First-principles data

With DFT-r2SCAN, we obtain for the Sr₃V₂H₂O₅(103) surface (Immm) (outermost layer half a plane of O, subsurface Sr) a surface energy of 1.4 J/m².
With DFT-HSE06, we obtain for the HgGa₂Se₂(0001) surface (R3̄m) (outermost layer Se, subsurface Ga, from the bulk band edges) an ionization energy of 5.6 eV.
Calculations on Ta on the Bi site in BiTa₇O₁₉ (P6̄c2) with r2SCAN with HSE06 band edges yield a transition level above valence band (+2/+1) of 3.53 eV, a transition level below conduction band (+2/+1) of 0.88 eV, a transition level above valence band (+1/0) of 4.35 eV and a transition level below conduction band (+1/0) of 0.07 eV.
With DFT-r2SCAN, we obtain for a self-trapped hole in BaGeOF4 (Pbcm) a trapping energy of 1.08 eV, a level above valence band of 2.70 eV and a distortion energy of 1.62 eV.